DFT results

Q: What does B2GP-PLYP-D3(BJ)//ωB97X-D3(BJ) give for the gas-phase ion-pair formation e⁻ + ZnMe(NSi2H6) → Zn(NSi2H6)⁻ + CH3⁺ + e⁻ (remark: not checked against measurements)?
A: The thermodynamic energy threshold E_thr at 0 K is 10.92 eV.

Task: estimate the DD-RSH-CAM (Thomas-Fermi range) result for amorphous ternary In-Mg-O oxide, In:Mg = 5:1 by atom count (remark: a learned potential made the glass; not checked against measurements; this method's gaps are too wide, to judge by measurements on In-Ga-Zn oxides; larger cells give narrower gaps).
Answer: computed band gap counting localised tail states as part of the bands 3.55 eV

Q: What does B2GP-PLYP-D3(BJ)//ωB97X-D3(BJ) give for the gas-phase dissociative electron attachment e⁻ + SnEt3Cl → SnEt3 + Cl⁻ (remark: not checked against measurements)?
A: The thermodynamic energy threshold E_thr at 0 K is 0.76 eV.

Q: What does rev-vdW-DF2 give for Mo((CH3)3CN)2(N(CH3)2)2(NH) adsorbed on Mo/N-terminated β-Mo2N(001)?
A: The net charge of the adsorbed species by Bader analysis is -1.17 e, the Δφ on adsorption at 1.62 nm² per adsorbate is -1.10 eV and the ω_max of the adsorbate (harmonic) is 3370 1/cm.

Task: estimate the RPBE result for an isolated Cu adatom at the A-type step (square microfacet) of Co(0001) (remark: the same calculation in r2SCAN+rVV10 missed its lab check on metal adatoms).
Answer: ΔE_ads at the bottom of the step, from the free atom (negative for exothermic adsorption) -3.033 eV

Task: estimate the HSE06 on r2SCAN+rVV10 geometries result for perovskite BaTiO3 with 4 Ti replaced by Sn in a supercell of 8 formula units (one special quasirandom structure, stress-free) (remark: not checked against measurements).
Answer: energy measured from the phase-separated perovskites 0.5 BaTiO3 + 0.5 BaSnO3 -0.9 meV per formula unit

Task: estimate the RPBE result for the Σ13 (510)[001] symmetric tilt grain boundary in rock-salt TiN (remark: not checked against measurements).
Answer: work of separation 0.94 J/m²

Task: estimate the r²SCAN result for a vacancy of O in cubic Sc2O3 (Ia-3) (charge +2).
Answer: Sc Bader charge (mean of 3 atoms, 2.3 Å from defect centre) 2.02 e, QTAIM charge of a single Sc atom 2.4 Å away from the defect centre 2.03 e, QTAIM charge of a single O atom 2.5 Å away from the defect centre -1.41 e, O Bader charge (mean of 3 atoms, 2.6 Å from defect centre) -1.40 e, QTAIM charge of a single O atom 2.7 Å away from the defect centre -1.40 e and O Bader charge (mean of 4 atoms, 3.2 Å from defect centre) -1.38 e

Task: estimate the r2SCAN on r2SCAN+rVV10 geometries result for one CO2 molecule in borophosphosilicate glass with three B and two P to 14 Si (modelled as Si28B6P4O75) (remark: not checked against measurements; the glass is a bond-switching model).
Answer: median E_a for permeation (highest transition state on the easiest route through the glass vs. the free gas, n = 5 cells) 1.13 eV and migration barrier from the lowest-energy site to the highest saddle point on the most favorable path through the glass, median across 5 simulation cells 1.31 eV

Q: What does HSE06-D3(BJ)//r2SCAN+rVV10 give for the reaction Fe* + 2 Cl* + 2 Hacac(g) → Fe vacancy + Fe(acac)2(g) + 2 HCl(g) at a top Fe atom (originally bonded to 5 Cl) on (10-14) facet of FeCl2 (1.50 nm² slab cell) (remark: r2SCAN+rVV10 missed its lab check on which materials etch; includes a rearrangement of the surface; the vacancy's form may be peculiar to r2SCAN+rVV10)?
A: The overall energy of reaction per atom etched is 3.24 eV.

Q: What does PBE0-D3(BJ)//ωB97X-D3(BJ) give for the gas-phase DEA reaction e⁻ + LaO → La⁻ + O (remark: not checked against measurements; an atom's spin-orbit lowering may be too small)?
A: The thermodynamic energy threshold E_thr at 0 K is 7.26 eV.

Task: estimate the r²SCAN result for O at the asymmetric 61.9° grain boundary (1 -5 5)/(-7 -1 1) (Σ17) in bcc Mo (lowest arrangement found, 2.82 solute atoms per nm²) (remark: the solute changed the boundary's structure; a lower structure may exist).
Answer: d_min(O-Mo) 2.00 Å, average atoms-in-molecules (AIM) charge of the O solutes -1.20 e and mean atomic volume of the O solutes from Voronoi tessellation 11.8 Å³